| Formula | Space group | Functional | Calculated energy gap [eV] |
|---|---|---|---|
| C16H20AuN4NaO4S6 | P-1 | r2SCAN+rVV10 | 1.5 |